gas-phase silylation of the 1,5-cyclooctadiene complex Ru(CH<sub>2</sub>CHCH<sub>2</sub>)<sub>2</sub>(cod) with SiH<sub>4</sub> to Ru(CH<sub>2</sub>CHCH<sub>2</sub>)(SiH<sub>3</sub>)(cod) + CH<sub>3</sub>CHCH<sub>2</sub>, cod: 1,5-cyclooctadiene
functional: ωB97X-D3(BJ)
molar activation entropy from infinitely separated reactants along the singlet reaction path at 1 bar and 298 K: -129.5 J/(mol K)
ZPE contribution to ΔH‡ relative to the separated reactants on the singlet surface: 2.4 kJ/mol